Computed values

formula, space group, theory, remark, heat of formation [eV atom⁻¹]
BiSb3Se6, No. 11, DFT (PBEsol), -, -0.3
Pb2SSe, No. 69, r²SCAN+rVV10, doubtful: it includes the strain energy of another functional's geometry, -0.7